Simulation summary

Calculations on the reaction O-[C3H9Si]* + Ru(EtCp)(NC4H4) → O-Ru(NC4H4)* + [C3H9Si]EtCp (Ru(EtCp)(NC4H4) = (ethylcyclopentadienyl)(pyrrolyl)ruthenium) at a full inhibitor layer of (dimethylamino)trimethylsilane (bound by SiMe3(NMe2) + H* → SiC3H9* + C2H7N; 0.7 per nm²) on methylated amorphous SiO2 (a model of SiOCH), with 2.8 Si-CH3 and 1.4 OH per nm² (1.45 nm² cell) with HSE06-D3(BJ)//r2SCAN+rVV10 (remark: not checked against measurements; a higher saddle may lie on the way; from a constrained structure, not a true saddle; one patch of a glass that a learned potential made; the slab may have a lower form) yield a transition-state energy referenced to the reactants at infinite separation of 4.06 eV and a barrier height measured from the adsorbed state of 4.81 eV.